Calculations on tetragonal CuBi2 [I4/mcm] with DFT-PBE yield a density of states within about 0.2 eV of the Fermi energy of 0.505 states/eV per atom.
With DFT-PBEsol, we obtain for monoclinic ordered Ta0.5Nb0.5C (010) [C2/m] (6.3 Å thick layer) a density of states within about 0.2 eV of the Fermi energy of 0.431 states/eV per atom.
Calculations on a film with its surfaces parallel to the (110) planes of FeN (≈9-Å-thick layer) with DFT (LDA) yield a density of states within about 0.2 eV of the Fermi energy of 0.677 states/eV per atom.
With DFT-r2SCAN, we obtain for tetragonal AuO2 (001) [I4_1/amd] (9.5 Å thick layer) a density of states within about 0.2 eV of the Fermi energy of 0.804 states/eV per atom.